Q: What does r2SCAN meta-GGA give for trigonal Ti3VGe2C2 (P3m1)?
A: The log moment slope with log volume is 3.93 and the hydrostatic bulk modulus is 171 GPa.

Task: estimate the r²SCAN+rVV10 result for monoclinic nickel chromium telluride Ni2CrTe3 (P2_1/m).
Answer: log moment slope with log volume 0.80 and hydrostatic bulk modulus 31.0 GPa

Task: estimate the r²SCAN+rVV10 result for V2CSe2 (P-3m1).
Answer: log moment slope with log volume 9.77 and hydrostatic bulk modulus 53.0 GPa

Task: estimate the r2SCAN meta-GGA result for CrCuAl2 (P4/mmm).
Answer: log moment slope with log volume 1.57 and hydrostatic bulk modulus 108 GPa

Q: What does r2SCAN meta-GGA give for TaFePt6 (P4/mmm)?
A: The log moment slope with log volume is 0.28 and the hydrostatic bulk modulus is 264 GPa.

Q: What does r2SCAN meta-GGA give for Ti8GaGe2 (C2/m)?
A: The log moment slope with log volume is 3.28 and the hydrostatic bulk modulus is 108 GPa.

Q: What does r2SCAN meta-GGA give for Ti8Bi9 (P4/nmm)?
A: The log moment slope with log volume is 5.24 and the hydrostatic bulk modulus is 71.8 GPa.

Q: What does r2SCAN meta-GGA give for monoclinic CePd2Al8 intermetallic (C2/m)?
A: The log moment slope with log volume is 0.58 and the hydrostatic bulk modulus is 102 GPa.